Calculations on C15b ZrCu$_{5}$ (cell and coordinates from the r²SCAN meta-GGA) with PBEsol yield an areal ballistic conductance for transport normal to the (001) plane of 0.655 ×10¹⁵ S/m², an areal ballistic conductance for transport normal to the (110) plane of 0.682 ×10¹⁵ S/m² and an areal ballistic conductance for transport normal to the (111) plane of 0.664 ×10¹⁵ S/m².
With HSE06, we obtain for lanthanum tritelluride (Cmcm) (structure optimized with r2SCAN, axes chosen so that b > c > a) (remark: without dispersion, so weakly bound layers or chains may lie too far apart) an areal ballistic conductance for transport normal to the (111) plane of 0.388 ×10¹⁵ S/m².